VN [P-6m2], Na on V's site by optB86b-vdW on r²SCAN geometries (remark: not checked against measurements; a structure wasn't relaxed in its final electronic state) -> Na impurity formation energy, referenced to bulk Na and bulk V 5.38 eV
H-passivated Si(100)-(2×1), each dimer atom bonded to one H, reaction Si-H* + FeCp2 → Si-Fe(C5H5)* + CpH (ligand exchange on a hydrogen-ended surface), in-plane supercell area 1.18 nm² by RPBE//r²SCAN+rVV10 (remark: not checked against measurements; a spin crossing wasn't calculated) -> activation energy from the adsorbed state 2.66 eV, transition state energy with respect to the isolated reactants 2.97 eV, reverse barrier (largest rise from a minimum to a saddle) 0.16 eV
interstitial oxygen near the Si(001)/SiO2 interface (model 2), 8.2 Å into the Si from interface 2, bonded to 2 Si at charge 0 by HISS (remark: one site in one model; shallow levels aren't counted) -> stable charge state throughout the Si band gap 0.00 e
amorphous Ti48Si12O40, melt-quenched, atoms at rest by LDA + Kubo-Greenwood on PBEsol geometries (remark: the same calculation in r2SCAN missed its lab check on glasses; the true value may be far higher, owing to localization; a learned potential made the glass) -> residual electrical resistivity ρ_res 297 μΩ-cm
formation of Rh(CO)4 and HBr from RhH(CO)4 and a free Br atom via gas-phase abstraction by PBE0-D3(BJ)//ωB97X-D3(BJ) (remark: the same calculation in ωB97M-V missed its lab check on activation energies) -> enthalpy barrier at 298 K with respect to the free reactants on the doublet potential energy surface -44.5 kJ mol⁻¹
reaction Mo(C6H6)2* → Mo(cyclo[CCHCHCHCHCH])(C6H6)* + H* on Si-terminated tetragonal MoSi2(112) precovered with 19.4 Mo per nm², slab cell with a surface area of 1.65 nm² by harmonic transition-state theory on rev-vdW-DF2 (remark: this method missed its lab check on clean surfaces' barriers; the surface itself rearranges; an adsorbed state may be short-lived; the barrier may be far too high, as the path may not begin at the reactant's lowest pose; may be too fast, as any rise to the separated fragments isn't counted) -> log10 k_fwd (s⁻¹) at 200 °C -1.8, log10 k_fwd (s⁻¹) at 300 °C 0.9, log10 k_fwd (s⁻¹) at 400 °C 2.8
a Ge dangling bond (backed by three Ge) near the interface of GeO2 on Ge(001), 0.9 Å into the Ge from interface 1, total charge 0, reaction: among the atoms of Ge• + NH3, a step that breaks Ge-Ge and N-H and forms Ge-H and Ge-N by RPBE (remark: one path at one site in one model; may include a change elsewhere in the stack; not checked against measurements) -> formation energy of the initial state from the neutral dangling bond and gas-phase NH3 0.19 eV
the aqueous oxidation of the Si-H bond of Si(SiH3)(OH)2-H (a cluster model of silicon) by peracetic acid with HF, 3 further explicit waters, etchant at 1 mol/L, its parts already together, multistep oxidation by PBE0-D3(BJ)/SMD//B3LYP-D4 (remark: this method missed its lab check) -> Gibbs free energy barrier at 25 °C (largest rise from the reactants or any preceding minimum) 81.3 kJ mol⁻¹, decadic logarithm of the Eyring–Polanyi rate per bond in s⁻¹ at 25 °C with the pre-formed etchant complex at 1 mol dm⁻³ -1.4